| Formula | Case | Theory | Remark | Result |
|---|---|---|---|---|
| Ni(CH2CHCH2)2* + H* -> Ni(CH2CHCH2)* + CH3CHCH2* on Ni/Si-terminated NiSi(111), H precoverage 2.6 per nm² | 1.16 nm² surface supercell | harmonic transition-state theory on optB88-vdW//rev-vdW-DF2 | the same calculation in rev-vdW-DF2 missed its lab check on clean surfaces' barriers; the layer rearranges into a higher form than its reference, and a lower one may exist; may be too fast, as any rise to the separated fragments isn't counted | log10(k_f/s⁻¹) at 200 °C, per site at unit coverages 7.5; log10(k_f/s⁻¹) at 300 °C, per site at unit coverages 8.6; log10(k_f/s⁻¹) at 400 °C, per site at unit coverages 9.3 |
| HCOOH* decomposition to HCOO* and H* on the (111) face of rhodium carrying 1.9 acetylacetonate groups per square nanometer | 1.57 nm² cell, acac: acetylacetonate | harmonic transition-state theory on rev-vdW-DF2 | this method missed its lab check on clean surfaces' barriers | log₁₀ of the forward rate constant k_f (s⁻¹) at 200 °C 11.9; log₁₀ of the forward rate constant k_f (s⁻¹) at 300 °C 12.1; log₁₀ of the forward rate constant k_f (s⁻¹) at 400 °C 12.3; log10 of the reverse rate coefficient in s⁻¹ per surface site at 300 °C, for unit coverages of the reacting species 7.2 |
| Al(CH3)2* + ZrF4* → Al(CH3)2F* + ZrF3* on the Al-terminated (110) surface of D0₂₃ ZrAl3 | - | harmonic transition-state theory on r2SCAN+rVV10//rev-vdW-DF2 | the same calculation in rev-vdW-DF2 missed its lab check on barriers; the saddle has no imaginary mode on a rigid slab | log10(k_f/s⁻¹) at 200 °C, per site at unit coverages 5.1; log10(k_f/s⁻¹) at 300 °C, per site at unit coverages 6.5; log10(k_f/s⁻¹) at 400 °C, per site at unit coverages 7.5; log10 of the reverse rate coefficient in s⁻¹ per surface site at 300 °C, for unit coverages of the reacting species 10.2 |
| the reaction CH2NH* → CH2N* + H* on Al/Cu-terminated η2-CuAl(001) (axes b < c < a) | - | harmonic transition-state theory on RPBE//rev-vdW-DF2 | - | log₁₀ of the forward rate constant k_f (s⁻¹) at 200 °C -1.6; log₁₀ of the forward rate constant k_f (s⁻¹) at 300 °C 1.4; log₁₀ of the forward rate constant k_f (s⁻¹) at 400 °C 3.4; log10 of the reverse rate coefficient in s⁻¹ per surface site at 300 °C, for unit coverages of the reacting species 3.0; log10 of the fraction of gas-phase collisions with the surface that lead to reaction at 300 °C -3.9 |
| the reaction CH2NH* → CH2N* + H* on Co/Si-terminated CoSi2(110) | - | harmonic transition-state theory on optB88-vdW//rev-vdW-DF2 | the same calculation in rev-vdW-DF2 missed its lab check on barriers | log₁₀ of the forward rate constant k_f (s⁻¹) at 200 °C -0.7; log₁₀ of the forward rate constant k_f (s⁻¹) at 300 °C 1.7; log₁₀ of the forward rate constant k_f (s⁻¹) at 400 °C 3.4; log10 of the reverse rate coefficient in s⁻¹ per surface site at 300 °C, for unit coverages of the reacting species 4.0; log10 of the fraction of gas-phase collisions with the surface that lead to reaction at 300 °C 0.0 |
| the reaction SiH(CH3)3* → Si(CH3)3* + H* on Ir(111) precovered with 1.9 hfac per nm² | 1.61 nm² cell, hfac: hexafluoroacetylacetonate | harmonic transition-state theory on optB88-vdW//rev-vdW-DF2 | the same calculation in rev-vdW-DF2 missed its lab check on clean surfaces' barriers; may be too fast, as any rise to the separated fragments isn't counted | log₁₀ of the forward rate constant k_f (s⁻¹) at 200 °C 11.6; log₁₀ of the forward rate constant k_f (s⁻¹) at 300 °C 11.7; log₁₀ of the forward rate constant k_f (s⁻¹) at 400 °C 11.7 |
| the reaction ZrCp2Cl2* + SiI3* → ZrCp2Cl* + SiClI3* on Si-terminated ZrSi2(021) (axes c < a < b) | - | harmonic transition-state theory on optB88-vdW//rev-vdW-DF2 | the same calculation in rev-vdW-DF2 missed its lab check on barriers; close to its periodic image, so may depend on the cell's size; only an estimate, as no saddle converged | log10(k_f/s⁻¹) at 200 °C, per site at unit coverages 0.4; log10(k_f/s⁻¹) at 300 °C, per site at unit coverages 2.8; log10(k_f/s⁻¹) at 400 °C, per site at unit coverages 4.5; log10 of the reverse rate coefficient in s⁻¹ per surface site at 300 °C, for unit coverages of the reacting species 13.1 |
| reaction Mo(PhEt)2* → Mo(PhEt)* + PhEt* on Mo(110) precovered with 9.1 H per nm² | 1.75 nm² cell, PhEt: ethylbenzene | harmonic transition-state theory on r2SCAN+rVV10//rev-vdW-DF2 | the same calculation in rev-vdW-DF2 missed its lab check on clean surfaces' barriers; the path may rise further; only an estimate, as no saddle converged; may be too fast, as any rise to the separated fragments isn't counted | log₁₀ of the forward rate constant k_f (s⁻¹) at 200 °C 1.1; log₁₀ of the forward rate constant k_f (s⁻¹) at 300 °C 3.2; log₁₀ of the forward rate constant k_f (s⁻¹) at 400 °C 4.6 |
| reaction AlCpCl2* → AlCl2* + (Cp)* on Al/Cu-terminated θ-CuAl2(101) | - | harmonic transition-state theory on RPBE//rev-vdW-DF2 | - | log₁₀ of the forward rate constant k_f (s⁻¹) at 200 °C 6.9; log₁₀ of the forward rate constant k_f (s⁻¹) at 300 °C 7.9; log₁₀ of the forward rate constant k_f (s⁻¹) at 400 °C 8.7; log10 of the reverse rate coefficient in s⁻¹ per surface site at 300 °C, for unit coverages of the reacting species 8.8; log10 of the fraction of gas-phase collisions with the surface that lead to reaction at 300 °C -5.8 |
| hydrogen transfer from adsorbed SiHN(CH2CH(CH3)(O))(CH3)2 to the Ni(111) surface leaving adsorbed SiN(CH2CH(CH3)(O))(CH3)2 | - | harmonic transition-state theory on RPBE//rev-vdW-DF2 | - | log₁₀ of the forward rate constant k_f (s⁻¹) at 200 °C 9.2; log₁₀ of the forward rate constant k_f (s⁻¹) at 300 °C 10.0; log₁₀ of the forward rate constant k_f (s⁻¹) at 400 °C 10.5; log10 of the reverse rate coefficient in s⁻¹ per surface site at 300 °C, for unit coverages of the reacting species 8.6 |
| dissociation of adsorbed AlFI2 into AlFI* and I* on Al-terminated NiAl(100) | - | harmonic transition-state theory on rev-vdW-DF2 | this method missed its lab check on barriers; no saddle, as the path falls straight to the products | log₁₀ of the forward rate constant k_f (s⁻¹) at 200 °C 13.0; log₁₀ of the forward rate constant k_f (s⁻¹) at 300 °C 13.1; log₁₀ of the forward rate constant k_f (s⁻¹) at 400 °C 13.0; log10 of the reverse rate coefficient in s⁻¹ per surface site at 300 °C, for unit coverages of the reacting species 11.3; log10 of the fraction of gas-phase collisions with the surface that lead to reaction at 300 °C 0.0 |
| reaction Ru(cymene)(tmm)* → Ru(CH2C(CH)CH2)(cymene)* + H* on Ru(0001) precovered with 3.8 NH per nm² | 1.59 nm² cell, cymene: p-cymene, tmm: trimethylenemethane | harmonic transition-state theory on optB88-vdW//rev-vdW-DF2 | the same calculation in rev-vdW-DF2 missed its lab check on clean surfaces' barriers; may be too fast, as any rise to the separated fragments isn't counted | log₁₀ of the forward rate constant k_f (s⁻¹) at 200 °C 9.3; log₁₀ of the forward rate constant k_f (s⁻¹) at 300 °C 10.0; log₁₀ of the forward rate constant k_f (s⁻¹) at 400 °C 10.5 |
| reaction Pt(Cp)* → Pt* + (Cp)* on Pt(111) | - | harmonic transition-state theory on r2SCAN+rVV10//rev-vdW-DF2 | the same calculation in rev-vdW-DF2 missed its lab check on barriers | log₁₀ of the forward rate constant k_f (s⁻¹) at 200 °C 8.2; log₁₀ of the forward rate constant k_f (s⁻¹) at 300 °C 8.7; log₁₀ of the forward rate constant k_f (s⁻¹) at 400 °C 9.0; log10 of the reverse rate coefficient in s⁻¹ per surface site at 300 °C, for unit coverages of the reacting species 8.7 |
| elementary step NH3* + Br* → NH2* + HBr* on HfSi(210) with Si termination (b < c < a setting) | - | harmonic transition-state theory on r2SCAN+rVV10//rev-vdW-DF2 | the same calculation in rev-vdW-DF2 missed its lab check on barriers; a lower path, on which other bonds change too, may exist | log10(k_f/s⁻¹) at 200 °C, per site at unit coverages -10.4; log10(k_f/s⁻¹) at 300 °C, per site at unit coverages -6.4; log10(k_f/s⁻¹) at 400 °C, per site at unit coverages -3.6; log10 of the reverse rate coefficient in s⁻¹ per surface site at 300 °C, for unit coverages of the reacting species 9.2 |
| dissociation of adsorbed CH2C(CH)CH2 into CH2C(C)CH2* and H* on Al-terminated Ni2Al3(10-11) | - | harmonic transition-state theory on RPBE//rev-vdW-DF2 | - | log₁₀ of the forward rate constant k_f (s⁻¹) at 200 °C -3.8; log₁₀ of the forward rate constant k_f (s⁻¹) at 300 °C -0.8; log₁₀ of the forward rate constant k_f (s⁻¹) at 400 °C 1.4; log10 of the reverse rate coefficient in s⁻¹ per surface site at 300 °C, for unit coverages of the reacting species -0.4 |
| elementary reaction Ta(CH3O)2(NH2)* + H* → Ta(CH3O)(NH2)* + CH3OH* on ε-TaN(10-11) with N termination | - | harmonic transition-state theory on rev-vdW-DF2 | this method missed its lab check on barriers; probably too high; only an estimate, as no saddle converged | log10(k_f/s⁻¹) at 200 °C, per site at unit coverages -1.7; log10(k_f/s⁻¹) at 300 °C, per site at unit coverages 1.3; log10(k_f/s⁻¹) at 400 °C, per site at unit coverages 3.4; log10 of the reverse rate coefficient in s⁻¹ per surface site at 300 °C, for unit coverages of the reacting species 13.1 |
| the reaction SiH3Cl* → SiH2Cl* + H* on Si-terminated PtSi(011) (axes b < a < c) precovered with 5.1 F per nm² | 1.58 nm² cell | harmonic transition-state theory on r2SCAN+rVV10//rev-vdW-DF2 | the same calculation in rev-vdW-DF2 missed its lab check on clean surfaces' barriers | log₁₀ of the forward rate constant k_f (s⁻¹) at 200 °C 4.6; log₁₀ of the forward rate constant k_f (s⁻¹) at 300 °C 6.0; log₁₀ of the forward rate constant k_f (s⁻¹) at 400 °C 7.0 |
| the reaction Si2H6* + Cl* → SiH3SiH2* + HCl* on Si/Ti-terminated C54-TiSi2(131) (axes a < b < c) | - | harmonic transition-state theory on r2SCAN+rVV10//rev-vdW-DF2 | the same calculation in rev-vdW-DF2 missed its lab check on barriers; only an estimate, as no saddle converged; a reactant or product has no intact minimum | log10(k_f/s⁻¹) at 200 °C, per site at unit coverages -11.1; log10(k_f/s⁻¹) at 300 °C, per site at unit coverages -6.8; log10(k_f/s⁻¹) at 400 °C, per site at unit coverages -3.8 |
| elementary step H2O2* + iPr-amd* → OOH* + HiPr-amd* over Co(0001) | HiPr-amd: N,N'-diisopropylacetamidine, iPr-amd: N,N'-diisopropylacetamidinate | harmonic transition-state theory on optB88-vdW//rev-vdW-DF2 | the same calculation in rev-vdW-DF2 missed its lab check on barriers; the path may rise further; only an estimate, as no saddle converged; a reactant or product has no intact minimum; further bonds break past the saddle | log10(k_f/s⁻¹) at 200 °C, per site at unit coverages 8.0; log10(k_f/s⁻¹) at 300 °C, per site at unit coverages 8.5; log10(k_f/s⁻¹) at 400 °C, per site at unit coverages 8.8 |
| the reaction CHCCHCC* → CHCC* + CHC* on Al/Ir-terminated IrAl(110) precovered with 15.6 Al per nm² | 1.02 nm² cell | harmonic transition-state theory on RPBE//rev-vdW-DF2 | the surface itself rearranges; the barrier may be too high, as the path starts above the reactants' lowest state | log₁₀ of the forward rate constant k_f (s⁻¹) at 200 °C -2.9; log₁₀ of the forward rate constant k_f (s⁻¹) at 300 °C 0.0; log₁₀ of the forward rate constant k_f (s⁻¹) at 400 °C 2.0 |
| SiI3N(CH3)2* → SiI2N(CH3)2* + I* on the Mo/Si-terminated (110) surface of tetragonal MoSi2 | - | harmonic transition-state theory on rev-vdW-DF2 | this method missed its lab check on barriers; only an estimate, as no saddle converged; further bonds break past the saddle | log₁₀ of the forward rate constant k_f (s⁻¹) at 200 °C 10.9; log₁₀ of the forward rate constant k_f (s⁻¹) at 300 °C 11.1; log₁₀ of the forward rate constant k_f (s⁻¹) at 400 °C 11.3; log10 of the fraction of gas-phase collisions with the surface that lead to reaction at 300 °C 0.0 |
| reaction H2* → 2 H* on Si-terminated MnP-type RhSi(011) (axes b < a < c) precovered with 12.6 Si per nm² | 1.58 nm² surface supercell | harmonic transition-state theory on r2SCAN+rVV10//rev-vdW-DF2 | the same calculation in rev-vdW-DF2 missed its lab check on clean surfaces' barriers; the search may have missed a lower arrangement of the layer | log₁₀ of the forward rate constant k_f (s⁻¹) at 200 °C 3.5; log₁₀ of the forward rate constant k_f (s⁻¹) at 300 °C 4.4; log₁₀ of the forward rate constant k_f (s⁻¹) at 400 °C 5.1; log10 of the reverse rate coefficient in s⁻¹ per surface site at 300 °C, for unit coverages of the reacting species 0.6; log10 of the fraction of gas-phase collisions with the surface that lead to reaction at 300 °C -6.5 |
| splitting of surface-bound SiI3OCH3 into adsorbed SiI2OCH3 and one iodine adatom on the silicon-terminated (10-12) face of NbSi2 precovered with 11.7 oxygen atoms per square nanometer | 1.53 nm² surface supercell | harmonic transition-state theory on r2SCAN+rVV10//rev-vdW-DF2 | the same calculation in rev-vdW-DF2 missed its lab check on clean surfaces' barriers; the surface itself rearranges; the layer has a lower arrangement that the search missed; the layer rearranges into a higher form than its reference, and a lower one may exist; may include a further rebuilding of the surface | log₁₀ of the forward rate constant k_f (s⁻¹) at 200 °C 4.0; log₁₀ of the forward rate constant k_f (s⁻¹) at 300 °C 5.5; log₁₀ of the forward rate constant k_f (s⁻¹) at 400 °C 6.6 |
| the reaction Al(C2H5)3* → Al(C2H5)2* + C2H5* on Al/Sc-terminated Al3Sc(111) precovered with 2.5 acac per nm² | 2.03 nm² cell, acac: acetylacetonate | harmonic transition-state theory on rev-vdW-DF2 | this method missed its lab check on clean surfaces' barriers; the layer rearranges into a higher form than its reference, and a lower one may exist; may be too fast, as any rise to the separated fragments isn't counted | log₁₀ of the forward rate constant k_f (s⁻¹) at 200 °C 5.6; log₁₀ of the forward rate constant k_f (s⁻¹) at 300 °C 6.8; log₁₀ of the forward rate constant k_f (s⁻¹) at 400 °C 7.6 |
| reaction Hf(N(CH3)2)2Cp(NH)* → Hf(N(CH3)2)2(Cp)* + NH* on Hf/N-terminated HfN(100) | - | harmonic transition-state theory on RPBE//rev-vdW-DF2 | the barrier may be far too high, as the path may not begin at the reactant's lowest pose; only an estimate, as no saddle converged | log₁₀ of the forward rate constant k_f (s⁻¹) at 200 °C -5.5; log₁₀ of the forward rate constant k_f (s⁻¹) at 300 °C -2.2; log₁₀ of the forward rate constant k_f (s⁻¹) at 400 °C 0.1; log10 of the reverse rate coefficient in s⁻¹ per surface site at 300 °C, for unit coverages of the reacting species 6.3 |
| reaction H2* → 2 H* on Ni-terminated δ-Ni2Si(100) (axes b < a < c) precovered with 2.9 PF3 per nm² | 1.05 nm² surface supercell | harmonic transition-state theory on rev-vdW-DF2 | this method missed its lab check on clean surfaces' barriers | log₁₀ of the forward rate constant k_f (s⁻¹) at 200 °C 9.8; log₁₀ of the forward rate constant k_f (s⁻¹) at 300 °C 10.4; log₁₀ of the forward rate constant k_f (s⁻¹) at 400 °C 10.8; log10 of the reverse rate coefficient in s⁻¹ per surface site at 300 °C, for unit coverages of the reacting species 9.7; log10 γ (reaction probability per gas-phase collision with the surface, no blocking by the layer, 300 °C) -0.2 |
| dissociation of adsorbed CH3NH2 into CH3NH* and H* on Si-terminated Mo5Si3(110) | - | harmonic transition-state theory on RPBE//rev-vdW-DF2 | - | log₁₀ of the forward rate constant k_f (s⁻¹) at 200 °C 4.3; log₁₀ of the forward rate constant k_f (s⁻¹) at 300 °C 5.7; log₁₀ of the forward rate constant k_f (s⁻¹) at 400 °C 6.7; log10 of the reverse rate coefficient in s⁻¹ per surface site at 300 °C, for unit coverages of the reacting species -1.3; log10 of the fraction of gas-phase collisions with the surface that lead to reaction at 300 °C -8.2 |
| dissociation SiH2Cl2* → SiH2Cl* + Cl* on the mixed Ru/Si-terminated RuSi(110) surface (CsCl structure) precovered with 16.5 Ru atoms per nm² | 0.97 nm² surface supercell | harmonic transition-state theory on rev-vdW-DF2 | this method missed its lab check on clean surfaces' barriers; the program warned about an electronic state; an adsorbed state may be short-lived; it may split as it lands; the surface itself rearranges; a lower path, on which other bonds change too, may exist; the path may rise further; only an estimate, as no saddle converged | log₁₀ of the forward rate constant k_f (s⁻¹) at 200 °C 7.4; log₁₀ of the forward rate constant k_f (s⁻¹) at 300 °C 8.4; log₁₀ of the forward rate constant k_f (s⁻¹) at 400 °C 9.1 |
| surface reaction CCHCHCHCHC_ads → CCHCHCCHC_ads + H_ads on RuAl(110), Al/Ru termination | - | harmonic transition-state theory on rev-vdW-DF2 | this method missed its lab check on barriers | log₁₀ of the forward rate constant k_f (s⁻¹) at 200 °C 6.7; log₁₀ of the forward rate constant k_f (s⁻¹) at 300 °C 7.9; log₁₀ of the forward rate constant k_f (s⁻¹) at 400 °C 8.7; log10 of the reverse rate coefficient in s⁻¹ per surface site at 300 °C, for unit coverages of the reacting species 7.5 |
| bond scission in TaCl5* yielding TaCl4* + Cl* on Si-terminated TaSi2(10-12) after adsorption of an additional 11.8 Si atoms nm⁻² | 1.53 nm² surface supercell | harmonic transition-state theory on rev-vdW-DF2 | this method missed its lab check on clean surfaces' barriers; a ligand has nearly left the adsorbed molecule; may be too fast, as any rise to the separated fragments isn't counted | log₁₀ of the forward rate constant k_f (s⁻¹) at 200 °C 12.0; log₁₀ of the forward rate constant k_f (s⁻¹) at 300 °C 12.1; log₁₀ of the forward rate constant k_f (s⁻¹) at 400 °C 12.2 |
| reaction Ti(NH2)Cp2* → TiCp2(NH)* + H* on N/Ti-terminated TiN(100) | - | harmonic transition-state theory on rev-vdW-DF2 | this method missed its lab check on barriers | log₁₀ of the forward rate constant k_f (s⁻¹) at 200 °C 4.0; log₁₀ of the forward rate constant k_f (s⁻¹) at 300 °C 5.6; log₁₀ of the forward rate constant k_f (s⁻¹) at 400 °C 6.7; log10 of the reverse rate coefficient in s⁻¹ per surface site at 300 °C, for unit coverages of the reacting species 7.7 |
| elementary step Al(C2H5)3* → Al(C2H5)2* + C2H5* over the Al termination of Al3Ta(110) in the presence of preadsorbed chlorine (7.2 atoms/nm²) | 1.4 nm² surface supercell | harmonic transition-state theory on rev-vdW-DF2 | this method missed its lab check on clean surfaces' barriers; the surface itself rearranges; the layer rearranges into a lower form than its reference; the barrier may be far too high, as the path may not begin at the reactant's lowest pose; counts from the reactant's rearranged layer; the top may be too high, as its layer is in a higher form than the reactant's; may include a further rebuilding of the surface; may be too fast, as any rise to the separated fragments isn't counted | log₁₀ of the forward rate constant k_f (s⁻¹) at 200 °C 4.1; log₁₀ of the forward rate constant k_f (s⁻¹) at 300 °C 5.3; log₁₀ of the forward rate constant k_f (s⁻¹) at 400 °C 6.2 |